Calculated properties

Task: estimate the LAK on r²SCAN geometries result for an In atom (bonded to 5 O; 3.27 Å from the defect) at two interstitial H from a split H2 (charge 0; as one H on metal and a hydroxyl; the metals nearest to either H are Zn at 1.6 Å, Zn at 1.7 Å, In at 2.6 Å, Zn at 2.6 Å and In at 2.6 Å) in amorphous oxide of In and Zn in the atomic ratio 2:1 (remark: such values missed their lab check, which had only other elements; a learned potential made the glass).
Answer: ¹¹⁵In quadrupole coupling C_Q (eQV_zz/h) 297 MHz

Q: What does r²SCAN on HSE06 geometries give for a silicon–yttrium defect pair (Si$_{\mathrm{Al}}$–Y$_{\mathrm{Al}}$) in aluminium nitride (AlN) (charge 0, spin 1/2, about C1 symmetry, nucleus: Al with 4 N at 1.86 to 1.96 Å, 2.97 Å from the atom with the most spin)?
A: The aluminum-27 nuclear quadrupole coupling eQV_zz/h is 3.83 MHz and the spin density integrated over the atom's Voronoi cell is 0.107 electrons.

Task: estimate the HSE06 hybrid DFT result for a phosphorus–tin defect pair (P$_{\mathrm{Ge}}$–Sn$_{\mathrm{Ge}}$) in germanium (Ge) (ground-state structure at each charge state q).
Answer: change in charged-state formation energy at E$_F$ = VBM, q = +1, hydrostatic ΔV/V = -1.5% 48 meV, change in charged-state formation energy at E$_F$ = VBM, q = +1, hydrostatic ΔV/V = +1.5% -45 meV, formation enthalpy change of the defect in charge state +1 with -2% equibiaxial strain in the (001) plane, Fermi energy at the valence-band edge 180 meV, formation enthalpy change of the defect in charge state +1 with +2% equibiaxial strain in the (001) plane, Fermi energy at the valence-band edge 96 meV, change in defect formation energy at -1% strain under uniaxial stress along [110], charge state +1, Fermi level at the VBM 88 meV and change in defect formation energy at +1% strain under uniaxial stress along [110], charge state +1, Fermi level at the VBM 24 meV

Task: estimate the r²SCAN+rVV10 result for a Ti atom (bonded to 4 O, and to O of the surface) of intact adsorbed Ti(OMe)4 on Si(100)-(2×1) with one OH and one H coadsorbed on each dimer in a non-alternating arrangement along the row (θ = 0.85 nm⁻²) (remark: the surface is metastable, as it has a lower form; at best metastable, as a reacted form is lower).
Answer: min. Ti-O bond distance 1.80 Å, largest bonded Ti–O distance 1.86 Å, adsorbate–substrate bond distance d(Ti–O) 2.30 Å and height above the topmost non-hydrogen atom of the adsorbate-free surface 2.0 Å

Task: estimate the r2SCAN meta-GGA result for phosphorus trapped by the nitrogen vacancy in zirconium(III) nitride (ZrN) in Fm-3m, #225 (remark: not checked against measurements).
Answer: log₁₀ c$_v$ for 50% P trapping at 100 °C (c$_v$ in vacancies per host atom) -77.6, log₁₀ c$_v$ for 50% P trapping at 400 °C (c$_v$ in vacancies per host atom) -42.8 and log₁₀ c$_v$ for 50% P trapping at 800 °C (c$_v$ in vacancies per host atom) -26.6

Task: estimate the result of a collision-limit estimate on ωB97M(2)//PBE0-D3(BJ) for the gas-phase reaction Cu(acac)(CNMe) → Cu(acac) + CNMe (CNMe: methyl isocyanide, acac: acetylacetonato) (remark: not checked against measurements).
Answer: upper-bound log10 k(p→∞) at 200 °C, with k in s⁻¹ -3.9, upper-bound log10 k(p→∞) at 300 °C, with k in s⁻¹ -0.2 and upper-bound log10 k(p→∞) at 400 °C, with k in s⁻¹ 2.4

Task: estimate the LAK on r²SCAN geometries result for an In atom (neighbours O at 2.05, 2.17, 2.19, 2.27 and 2.29 Å; nearest metal Zn at 2.96 Å; 3.04 Å from the defect) at interstitial H (charge +1; as a hydroxyl; nearest metals Zn at 2.3 Å, Zn at 2.5 Å, In at 2.8 Å, In at 2.8 Å and In at 3.0 Å) in amorphous oxide of In and Zn in the atomic ratio 1:3 (remark: such values missed their lab check, which had only other elements; a learned potential made the glass; includes a lasting rearrangement of the glass; the sign means little, as η is near 1).
Answer: ¹¹⁵In quadrupole coupling C_Q (eQV_zz/h) 188 MHz and η$_Q$ 1

Task: estimate the rev-vdW-DF2 result for the reaction Ru(hfac)2(CO)2* + O* → Ru(CF3C(O)CC(CF3)O)(hfac)(CO)2* + OH* on Ru(0001) precovered with 5.0 O per nm² (1.59 nm² cell, hfac: hexafluoroacetylacetonate).
Answer: r(C···H) of the scissile bond in the transition structure 1.58 Å, hydrogen-oxygen distance in the activated complex (bond being formed) 1.11 Å, transition-state imaginary-mode wavenumber with immobile slab atoms, sign dropped 562 cm-1, Bader charge on the adsorbate in the transition state (net) -1.97 e and ΔE$_{ZPE}$‡ for the forward reaction -0.17 eV

Q: What does HSE06-D3(BJ)//r²SCAN+rVV10 give for the reaction C2H5* + H* → C2H6(g) (recombinative desorption) at two bonded surface atoms (In-C2H5 and N-H) on otherwise bare InN(10-10) (surface cell area 1.61 nm²) (remark: not checked against measurements)?
A: The reaction energy to the separated products is 1.81 eV, the reaction energy to the adsorbed products, before desorption is 1.38 eV and the desorption energy of the gaseous product is 0.43 eV.

Q: What does HSE06 on r²SCAN+rVV10 geometries give for wurtzite Al$_{0.67}$Sc$_{0.33}$N with 4.17% Mg and 4.17% Ti on the cation sublattice (zero external stress, single Al$_{28}$Sc$_{16}$Ti$_2$Mg$_2$N$_{48}$ SQS cell, lowest-lying free (unconstrained) switching path found, 48-f.u. cell)?
A: The calculated electronic band gap (at the transition state) is 2.36 eV.

Task: estimate the HISS result for defect complex of an oxygen vacancy and an added nitrogen atom near the a-Al$_2$O$_3$/a-InGaZnO$_4$ heterointerface (a-InGaZnO$_4$ side of interface 1, d = 1.5 Å) (remark: one site in one model; the passivant doesn't stay bonded at the defect; the defect moves or rebonds away from this site; a nearby site is lower; a lower state of another sort isn't counted; includes a wider rearrangement of the stack; its depth differs with its charge; the same calculation in HSE06 missed its lab check).
Answer: thermodynamic transition level ε(+5/+4) relative to the valence band maximum of amorphous InGaZnO$_4$ 2.06 eV

Q: What does rev-vdW-DF2 give for N$_2$O adsorbed on the Ir(111) surface precovered with 7.8 × 10^14 CO/cm² (1.03 nm² surface supercell) (remark: the layer rearranges into a higher form than its reference, and a lower one may exist)?
A: The sum of net atomic Bader charges over the adsorbate is -0.66 e, the adsorption-induced work function shift Δφ is 0.17 eV and the highest harmonic vibrational frequency of the adsorbate is 1543 cm-1.

Q: What does r²SCAN ΔSCF on r²SCAN+rVV10 geometries give for an F atom (bonded to Xe, and to Ga of the surface) of intact adsorbed XeF2 on bare (10-10) face of GaN (θ = 1.01 nm⁻²) (remark: not checked against measurements; at best metastable, as a reacted form is lower)?
A: The initial-state contribution to the F 1s core-level shift relative to F bonded to Xe in gas-phase XeF$_2$ is 0.79 eV.

Q: What does r²SCAN with a full core hole give for an O atom (neighbours In at 2.06 Å (which has 5 O), In at 2.14 Å (5 O), In at 2.36 Å (6 O), In at 2.42 Å (6 O); 3.62 Å from the defect) at an O vacancy (charge +2; the missing O was bonded to 4 In; nearest metals In at 2.1 Å, In at 2.2 Å, In at 2.4 Å, In at 2.6 Å and In at 3.5 Å) in amorphous In-Ga oxide (In:Ga = 3:1) (remark: such values missed their lab check; a learned potential made the glass; the structure isn't a minimum in HSE06)?
A: The O K-edge absorption onset shift relative to the same atom without the defect is -0.08 eV and the ΔE$_{centroid}$ (O K-edge XAS, relative to the same atom without the defect) is -0.24 eV.

Task: estimate the r²SCAN+rVV10 on rev-vdW-DF2 geometries result for an ordered monolayer of the amine C18H39N (R-NH2 → RNH2*, R = octadecyl) on bare rutile TiO2(110) (5.23 molecules per nm², 2 per cell) (remark: this kind of calculation missed its lab check; sensitive to the slab's thickness; such changes were mostly too negative; not every molecule is bonded to the surface).
Answer: work function change upon coating (vacuum level shift, no band bending) -1.67 eV

Task: estimate the ωB97M-V//ωB97X-D3(BJ) result for the gas-phase dissociation Mn(OH)(acac)⁻ → Mn(OH) + acac⁻ (acac: acetylacetonato) (remark: not checked against measurements; spin-contaminated).
Answer: energy change on dissociation at 0 K 2.17 eV